Calculations on YSc4GaN6 (P4mm) (-2% uniaxial strain along [001]) with SevenNet-l3i5+D3(BJ) (machine-learned potential) yield an energy relative to the unstrained structure of 3.498 meV atom⁻¹ and an applied uniaxial stress (σ > 0 for tension) of -5.377 GPa.
Calculations on W2C (P-31m) (-0.75% isotropic strain within the (0001) plane) with PET-OMAD-S (machine-learned potential) yield an energy relative to the unstrained structure of 1.409 meV atom⁻¹ and an average in-plane stress (tensile positive) of -2.437 GPa.
Calculations on zincblende AlP (-1% isotropic strain within the (110) plane) with GFN1-xTB (tight binding) yield an energy relative to the unstrained structure of 1.925 meV atom⁻¹ and an average in-plane stress (tensile positive) of -1.455 GPa.
Calculations on MgCdZn4O6 (P2/m) (+1.6% isotropic strain within the (001) plane) with GGA-PBE yield an energy relative to the unstrained structure of 4.887 meV atom⁻¹ and an average in-plane stress (tensile positive) of 4.402 GPa.
Calculations on rutile TiO2 (P42/mnm) (+1.5% [100]/[001] shear strain) with LDA yield an energy relative to the unstrained structure of 0.878 meV atom⁻¹ and a shear stress of 1.855 GPa.
Calculations on nitratine (NaNO3) (-2% isotropic strain within the (0001) plane) with GGA-PBE yield an energy relative to the unstrained structure of 2.410 meV atom⁻¹ and an average in-plane stress (tensile positive) of -1.251 GPa.
With PBE+D3(BJ), we obtain for BaSnF4 (P4/nmm) (+2% uniaxial strain along [110]) an energy relative to the unstrained structure of 0.810 meV atom⁻¹ and an applied uniaxial stress (σ > 0 for tension) of 0.738 GPa.
Calculations on Cd4Se3S (P-43m) (-0.5% isotropic strain within the (001) plane) with CHGNet 0.3.0 (machine-learned potential) yield an energy relative to the unstrained structure of 0.080 meV atom⁻¹ and an average in-plane stress (tensile positive) of -0.085 GPa.